First-principles data

Crystal; Symmetry; System; Theory; Calculated band gap [eV]; observed
rhombohedral BaCs₂I₄; R3̄; -; HSE06; 4.60; -
monoclinic Ca₂C₃; C2/m; -; r²SCAN; 1.32; -
CaCuO2; P4/mmm; -; HSE06; 2.37; band gap 1.5 eV
triclinic RuCu₂S₃; P1; -; r2SCAN+rVV10; 0.46; -
monoclinic Au₂Se₄S₂O₆; C2/m; no spin; r2SCAN+rVV10; 0.35; -
triclinic Ni₂LaNO₅; P1; -; r2SCAN+U; 0.12; -
trigonal BaGeIrO₆; P312; -; r²SCAN; 0.45; -
monoclinic K₄Mo₂O₉; Cm; -; GW (G0W0 from r2SCAN); 6.47; -